{"compound": "(101) surface of α-cristobalite SiO2 with a single-silanol density of 4.9 nm⁻²", "system": "O atom (in C7H9O2Si; bonded to C and Si; accepting an H bond from O) of the adsorbed product of the step O-SiPh(OMe)2* + H2O → O-SiPh(OH)(OMe)* + MeOH (earlier: SiPh(OMe)3 binds at O-H and loses OMe as MeOH), surface coverage 0.61 nm⁻²", "method": "r2SCAN on r2SCAN+rVV10 geometries", "remark": "the product may have lower forms", "Bader charge on O in the ground state [e]": -1.39, "Bader charge on O in the core-hole state, including the charge of the hole [e]": -0.79, "core-hole-induced increase in the adsorbate's Bader electron count (overestimates CT)": 0.10}